- Sc2IrCo (space group Fm-3m), (110) surface, 11.1 Å film: HSE06 (remark: doubtful: it includes the strain energy of another functional's geometry) surface energy σ 1.90 J/m²
- TaHfC2 (100) surface (space group P4/nmm), film 9.6 angstroms in thickness: optB88-vdW (remark: doubtful: it includes the strain energy of another functional's geometry) surface energy σ 3.69 J/m²
- PdZn5 (space group Amm2), (010) surface, 4.2 Å film: r2SCAN surface energy σ 1.23 J/m²
- TaGdNaKO5 (100) surface (space group P4/nmm), film 11.3 angstroms in thickness: HSE06 (remark: doubtful: it includes the strain energy of another functional's geometry) surface energy σ 0.72 J/m²
- TaPd2Zn (space group P4/mmm), (110) surface, 8.0 Å film: r2SCAN surface energy σ 2.07 J/m²
- ZnPd5 (10-10) surface (space group P-62m), film 4.1 angstroms in thickness: HSE06 (remark: doubtful: it includes the strain energy of another functional's geometry) surface energy σ 1.53 J/m²
- Al3PAs2 (100) surface (space group C2), film 5.9 angstroms in thickness: HISS (remark: doubtful: it includes the strain energy of another functional's geometry) surface energy σ 1.03 J/m²
- MoZrSi (010) surface (space group Pnma), film 7.0 angstroms in thickness: PET-OMat-S (machine-learned potential) surface energy σ 2.41 J/m²
- RhMgSb (110) surface (space group F-43m), film 10.9 angstroms in thickness: PBEsol surface energy σ 1.10 J/m²
- Al2GeSe (110) surface (space group I-42d), film 10.1 angstroms in thickness: r2SCAN surface energy σ 0.74 J/m²
- TiIrO4 (space group I41md), (110) surface, 6.9 Å film: HSE06 (remark: doubtful: it includes the strain energy of another functional's geometry) surface energy σ 1.54 J/m²
- CrWNb2C2 (110) surface (space group P4mm), film 8.9 angstroms in thickness: HSE06 (remark: doubtful: it includes the strain energy of another functional's geometry) surface energy σ 2.41 J/m²
- Cu2Ti3O (001) surface (space group P4132), film 5.0 angstroms in thickness: HSE06 (remark: doubtful: it includes the strain energy of another functional's geometry) surface energy σ 2.10 J/m²
- Ti2ZrHfN4 (110) surface (space group P4mm), film 11.0 angstroms in thickness: HSE06 (remark: doubtful: it includes the strain energy of another functional's geometry) surface energy σ 1.33 J/m²
- Pd3Ta (001) surface (space group P21/m), film 9.0 angstroms in thickness: LDA (remark: doubtful: it includes the strain energy of another functional's geometry) surface energy σ 2.39 J/m²
- Zn2Cd3S3Te2 (010) surface (space group Cm), film 6.3 angstroms in thickness: AM05 (remark: doubtful: it includes the strain energy of another functional's geometry) surface energy σ 0.35 J/m²
- AlWTa2 (110) surface (space group P4/mmm), film 9.4 angstroms in thickness: r²SCAN+SOC surface energy σ 2.40 J/m²
- Li2TiN2 (space group P-3m1), (11-20) surface, 4.6 Å film: r2SCAN surface energy σ 2.11 J/m²
- Zn4TiZr5 (110) surface (space group P4/mmm), film 4.6 angstroms in thickness: PBEsol surface energy σ 1.79 J/m²
- copper germanium selenide (100) surface (space group Cmc21), film 17.5 angstroms in thickness: PBEsol surface energy σ 0.28 J/m²
- Nb3WC4 (space group R-3m), (11-20) surface, 6.3 Å film: HSE06 (remark: doubtful: it includes the strain energy of another functional's geometry) surface energy σ 3.07 J/m²
- La5PSe4 (100) surface (space group I4/mmm), film 8.5 angstroms in thickness: r2SCAN surface energy σ 1.03 J/m²
- Au4Nb (110) surface (space group I4/m), film 9.0 angstroms in thickness: vdW-DF-C09 (remark: doubtful: it includes the strain energy of another functional's geometry) surface energy σ 1.87 J/m²
- In2PAs (010) surface (space group Cm), film 8.5 angstroms in thickness: HSE06 surface energy σ 0.58 J/m²